{"compound": "AgGeTaO₅", "space_group": "C2/c, #15", "system": "neutral Ag monovacancy, 32-atom cell, from the pure elements", "method": "HSE06", "remark": "doubtful: it includes the strain energy of another functional's geometry", "defect formation enthalpy ΔHf [eV]": 1.54}
{"compound": "La₃Ir₇Cu₂", "space_group": "C2/m, #12", "system": "neutral Ir monovacancy (7-fold site), 36-atom cell, from the pure elements", "method": "optPBE-vdW", "remark": "doubtful: it includes the strain energy of another functional's geometry", "defect formation enthalpy ΔHf [eV]": 1.47}
{"compound": "Ga₆Al₂NP₇", "space_group": "Pm, #6", "system": "neutral Ga monovacancy (site 6 of 6), 32-atom cell, from the pure elements", "method": "BLYP", "remark": "doubtful: it includes the strain energy of another functional's geometry", "defect formation enthalpy ΔHf [eV]": 3.78}
{"compound": "InAl₅As₆", "space_group": "R3, #146", "system": "neutral antisite In on the Al sublattice (site 3 of 3), 24-atom cell, from the pure elements", "method": "PBEsol", "defect formation enthalpy ΔHf [eV]": 0.63}
{"compound": "In₂SiO₅", "space_group": "P-1, #2", "system": "neutral Si monovacancy (site 1 of 2), 32-atom cell, from the pure elements", "method": "r2SCAN+D3(BJ)-ATM", "defect formation enthalpy ΔHf [eV]": 15.15}
{"compound": "β-Ag₂CdI₄", "space_group": "I-42m, #121", "system": "neutral I monovacancy, 35-atom cell, from the pure elements", "method": "PBEsol", "defect formation enthalpy ΔHf [eV]": 2.75}
{"compound": "MnCl₄", "space_group": "P2/c, #13", "system": "neutral Cl interstitial, 30-atom cell, Cl-rich", "method": "MACE-MPA-0 (machine-learned potential)", "remark": "doubtful: it includes the strain energy of another functional's geometry", "defect formation enthalpy ΔHf [eV]": 1.14}
{"compound": "Sn4Ge3Si5", "space_group": "Pmm2", "system": "neutral Ge vacancy (site 2 of 3), 24-atom cell, from the pure elements", "method": "MACE-MPA-0 (machine-learned potential)", "defect formation enthalpy ΔHf [eV]": 0.68}
{"compound": "Cd₃Hg₄ZnTe₈", "space_group": "Pm, #6", "system": "neutral antisite Te on the Hg sublattice (site 2 of 4), 32-atom cell, from the pure elements", "method": "r2SCAN+SOC", "remark": "doubtful: it includes the strain energy of another functional's geometry", "defect formation enthalpy ΔHf [eV]": 1.69}
{"compound": "Zr₃PdNiCuAl₃", "space_group": "P-6, #174", "system": "neutral Zr interstitial, 27-atom cell, from the pure elements", "method": "HSE06", "remark": "doubtful: it includes the strain energy of another functional's geometry", "defect formation enthalpy ΔHf [eV]": 4.95}
{"compound": "ZrAuAl₂", "space_group": "P4/mmm, #123", "system": "neutral antisite Al on the Au sublattice, 32-atom cell, from the pure elements", "method": "PET-OMAD-S (machine-learned potential)", "defect formation enthalpy ΔHf [eV]": -0.01}
{"compound": "Y₃Sc₅N₈", "space_group": "P2/m, #10", "system": "neutral antisite Sc on the Y sublattice (site 3 of 3), 32-atom cell, from the pure elements", "method": "PBEsol", "defect formation enthalpy ΔHf [eV]": -0.52}
{"compound": "Ta₃Nb₂", "space_group": "I4/mmm, #139", "system": "neutral Nb monovacancy, 25-atom cell, Nb-rich", "method": "SevenNet-l3i5 (machine-learned potential)", "defect formation enthalpy ΔHf [eV]": 2.67}
{"compound": "Ti₃MnFe₂", "space_group": "P4/mmm, #123", "system": "neutral Ti monovacancy (next to 8 Fe), 24-atom cell, from the pure elements", "method": "MACE-MPA-0 (machine-learned potential)", "defect formation enthalpy ΔHf [eV]": 4.18}
{"compound": "Mn₂Pd₄InSn", "space_group": "R-3m, #166", "system": "neutral In monovacancy, 32-atom cell, from the pure elements", "method": "SCAN+rVV10", "remark": "doubtful: it includes the strain energy of another functional's geometry", "defect formation enthalpy ΔHf [eV]": 2.45}
{"compound": "V₆WMo", "space_group": "Amm2, #38", "system": "neutral H interstitial, 32-atom cell, from the pure elements", "method": "MACE-MPA-0 (machine-learned potential)", "defect formation enthalpy ΔHf [eV]": -0.27}
{"compound": "Y₂ScGaN₄", "space_group": "C2/m, #12", "system": "neutral Y interstitial, 32-atom cell, from the pure elements", "method": "HSE06", "remark": "doubtful: it includes the strain energy of another functional's geometry", "defect formation enthalpy ΔHf [eV]": 4.01}
{"compound": "Ti2PdN", "space_group": "P63/mmc", "system": "neutral Pd interstitial, 32-atom cell, from the pure elements", "method": "PBEsol", "defect formation enthalpy ΔHf [eV]": 4.67}
{"compound": "HfZr₆In", "space_group": "P4/mmm, #123", "system": "neutral Hf interstitial, 32-atom cell, from the pure elements", "method": "PBEsol", "defect formation enthalpy ΔHf [eV]": 3.27}
{"compound": "Pd₄Cu₃As", "space_group": "I4/mmm, #139", "system": "neutral As monovacancy, 32-atom cell, from the pure elements", "method": "r2SCAN", "defect formation enthalpy ΔHf [eV]": 1.25}
{"compound": "Sc₃SnO", "space_group": "Pm-3m, #221", "system": "neutral Sc monovacancy, 35-atom cell, from the pure elements", "method": "r2SCAN", "defect formation enthalpy ΔHf [eV]": -0.02}
{"compound": "Ti₈C₃N₄", "space_group": "C2/m, #12", "system": "neutral Ti monovacancy (next to 3 C and 2 N), 30-atom cell, from the pure elements", "method": "OFR2", "remark": "doubtful: it includes the strain energy of another functional's geometry", "defect formation enthalpy ΔHf [eV]": 5.27}
{"compound": "Nb2Cr3Al", "space_group": "R-3m", "system": "neutral Al-on-Cr antisite, 24-atom cell, from the pure elements", "method": "PBEsol", "defect formation enthalpy ΔHf [eV]": 0.04}
{"compound": "PdAg₂GaF₆", "space_group": "P-1, #2", "system": "neutral antisite Pd on the Ag sublattice, 30-atom cell, from the pure elements", "method": "rev-vdW-DF2", "remark": "doubtful: it includes the strain energy of another functional's geometry", "defect formation enthalpy ΔHf [eV]": 1.36}
{"compound": "YCu₃P₂", "space_group": "P-1, #2", "system": "neutral P monovacancy (5-fold site), 24-atom cell, from the pure elements", "method": "PBEsol", "defect formation enthalpy ΔHf [eV]": 1.26}
{"compound": "Ti₂Pt₉Zn", "space_group": "P4/mmm, #123", "system": "neutral Pt monovacancy (site 1 of 4), 24-atom cell, from the pure elements", "method": "r2SCAN+D3(BJ)-ATM", "defect formation enthalpy ΔHf [eV]": 1.83}
{"compound": "Zr₄NbN₅", "space_group": "R-3m, #166", "system": "neutral N monovacancy (site 3 of 3), 30-atom cell, from the pure elements", "method": "r2SCAN", "defect formation enthalpy ΔHf [eV]": 3.54}
{"compound": "In₄AlP₄Sb", "space_group": "Cm, #8", "system": "neutral In monovacancy (site 1 of 4), 30-atom cell, from the pure elements", "method": "PET-OMat-S (machine-learned potential)", "defect formation enthalpy ΔHf [eV]": 3.69}
{"compound": "Rb₂HfClBr₅", "space_group": "I4mm, #107", "system": "neutral antisite Br on the Cl sublattice, 36-atom cell, from the pure elements", "method": "optB86b-vdW", "remark": "doubtful: it includes the strain energy of another functional's geometry", "defect formation enthalpy ΔHf [eV]": 0.36}
{"compound": "TaPO₅", "space_group": "P4/nmm, #129", "system": "neutral P monovacancy, 28-atom cell, from the pure elements", "method": "PBEsol", "defect formation enthalpy ΔHf [eV]": 15.97}
{"compound": "Ba₂VPO₇", "space_group": "Cm, #8", "system": "neutral O monovacancy (site 1 of 5), 33-atom cell, from the pure elements", "method": "r2SCAN", "defect formation enthalpy ΔHf [eV]": 5.16}
{"compound": "In₂AlPSb₂", "space_group": "P3m1, #156", "system": "neutral P monovacancy (next to 4 In), 48-atom cell, from the pure elements", "method": "r2SCAN-L", "remark": "doubtful: it includes the strain energy of another functional's geometry", "defect formation enthalpy ΔHf [eV]": 1.81}